{"compound": "K2AgBaBr5", "space_group": "Cmc21", "method": "r2SCAN+rVV10", "n(Br 4p) per atom summed over filled states": 5.7, "normalized first moment of the occupied Br 4p projected density of states about the VBM [eV]": -1.86}
{"compound": "Rb2CoS2", "space_group": "Ibam", "method": "r2SCAN+rVV10", "hole effective mass along the c axis [m_0]": 1.3}
{"compound": "Mg4ZnSn3", "space_group": "P4/mmm", "method": "r²SCAN", "electric field gradient V_zz at Zn [×10²¹ V/m²]": 0.60, "EFG asymmetry parameter η at the Zn site": 0.00, "Zn quadrupolar coupling constant C_Q (absolute value) [MHz]": 1.78, "highest pure quadrupole resonance frequency of zinc [MHz]": 0.535}
{"compound": "Li3MnCl6", "space_group": "P2_1/c, No. 14", "method": "r2SCAN+U shifted to the HSE06 gap", "computed energy difference ΔE (absorption onset minus band gap) [eV]": 0.41, "photon energy hν at the 10 per micron onset of direct absorption [eV]": 2.67, "optical absorption coefficient for vertical transitions at a wavelength of 589 nm [per μm]": 0.00, "ideal PCE at 0.5 μm absorber thickness (direct transitions only) [%]": 10.6}